{"formula": "the reaction RuO3* → RuO2* + O* on Ru(10-15)", "xc": "harmonic transition-state theory on rev-vdW-DF2", "remark": "this method missed its lab check on barriers; the barrier may be too low, as DFT didn't follow the whole path", "log10 k_fwd (s⁻¹) at 200 °C": 11.3, "log10 k_fwd (s⁻¹) at 300 °C": 11.5, "log10 k_fwd (s⁻¹) at 400 °C": 11.8, "common logarithm of the rate constant of the back reaction in s⁻¹ per site, at 300 °C and unit coverages": 2.7, "log10 of the reaction probability per gas-surface collision at 300 °C": 0.0}